Q: What does HSE give for a titanium-on-silicon substitution (Ti_Si) in 3C-silicon carbide in F-43m (charge-neutral) (remark: from a small supercell, whose images affect the defect strongly)?
A: The isotropic on-site force constant of Ti is 25.3 eV/Å².